Compound; Case; Method; Remark; Result
β-Si3N4(0001) surface with 6.0 NH2/nm² and 6.0 NH/nm²; "reaction N-GaEt2* + NH3 + NH3 → N-GaEt(NH2)* + C2H6 + NH3 (co-reactant's ligand exchange; following N-H* + GaEt3 → N-GaEt2* + C2H6; the grafted Ga is bonded to one N and one NH2 of the surface), periodic cell with a 1.50 nm² cross section"; transition-state theory on HSE06-D3(BJ)//r²SCAN+rVV10 with a ωB97M-V cluster correction; r2SCAN+rVV10 missed its lab check on barriers; "log10 of the rate constant (s⁻¹) for reaction from the adsorbed state at 100 °C -14.7; log10 of the rate constant (s⁻¹) for reaction from the adsorbed state at 200 °C -9.4; log10 of the rate constant (s⁻¹) for reaction from the adsorbed state at 300 °C -5.9; log10 of the rate constant (s⁻¹) for reaction from the adsorbed state at 400 °C -3.5"
α-cristobalite SiO2(101) with 4.9 single silanols per nm²; reaction O-H* + GeCl4 + pyridine → O-GeCl3* + pyridine·HCl (first ligand exchange), 1.63 nm² cell; transition-state theory on HSE06-D3(BJ)//r²SCAN+rVV10; "r2SCAN+rVV10 missed its lab check on barriers; the products lie above the transition state"; "log10 of the rate constant (s⁻¹) for reaction from the adsorbed state at 100 °C 5.0; log10 of the rate constant (s⁻¹) for reaction from the adsorbed state at 200 °C 6.4; log10 of the rate constant (s⁻¹) for reaction from the adsorbed state at 300 °C 7.3; log10 of the rate constant (s⁻¹) for reaction from the adsorbed state at 400 °C 7.9"
otherwise clean Si(001) 2×1; "reaction SnCl3* → SnCl2* + Cl* (decomposition of an adsorbed fragment; the group's Cl moves to a surface Si atom that is three or more bonds from its site, and its Sn atom bonds to a surface Si atom that is three or more bonds from its site) at neighbouring atoms of two dimers in one row (Si-SnCl3 and Si-Cl), periodic cell with a 2.36 nm² cross section"; transition-state theory on RPBE//r²SCAN+rVV10; "r2SCAN+rVV10 missed its lab check on barriers; a state with two lone dangling bonds may have a lower, spin-polarized form; the surface rearranged as it relaxed"; "log₁₀[k(400 °C)/s⁻¹] for the barrier-crossing step 9.9; log₁₀[k(600 °C)/s⁻¹] for the barrier-crossing step 10.5; log₁₀[k(800 °C)/s⁻¹] for the barrier-crossing step 10.8; log₁₀[k(1000 °C)/s⁻¹] for the barrier-crossing step 11.1"